crystal; symmetry; case; method; electronic density of states near the Fermi level (within about 0.4 eV) [states/eV per atom]
Ba5Ga2Al3Sn; P-6m2, #187; Cd replacing Ga, 1 in 6; HISS; 0.279